| crystal | symmetry | method | result |
|---|---|---|---|
| YSc(BO3)2 | R-3 | DFT (r2SCAN) | hole effective mass in the ab plane 1.9 m0; m_h* (∥ c) 3.4 m0 |
| C24H32N2O4 | P-1 | r2SCAN+rVV10 | effective mass of holes at 6° to the a-axis 3.1 m0; effective mass of holes at 6° to the ac-plane normal 13 m0; hole effective mass at 3° from the c* axis 40 m0 |
| FrAsSe3 | P21, No. 4 | r2SCAN+rVV10 | hole eff. mass (20° from [101]) 2.0 m0; m_h* along b 2.1 m0; hole eff. mass (10° from [10−1]) 4.3 m0 |
| SbP5 | Cm, No. 8 | r2SCAN+rVV10 | hole eff. mass (16° from [10−1]) 0.76 m0; hole eff. mass (32° from [101]) 1.0 m0; m_h* along b 3.8 m0 |
| potassium zinc orthophosphate | Pna21, No. 33 | DFT (r2SCAN) | m_h* along b 6.8 m0; m_h* (∥ c) 13 m0; hole eff. mass (a direction) 28 m0 |
| alpha-P3N5 | C2/c | DFT (r2SCAN) | effective mass of holes at 16° to the a-axis 0.73 m0; m_h* along b 1.1 m0; hole effective mass at 16° from the c* axis 1.7 m0 |
| V4Si4O13 | P-1, No. 2 | r2SCAN+U | effective mass of holes at 18° to the a-axis 8.5 m0; hole eff. mass (16° from [1−10]) 25 m0 |
| La3BeScS7 | P63 | DFT (r2SCAN) | hole effective mass in the ab plane 1.2 m0; m_h* (∥ c) 0.91 m0 |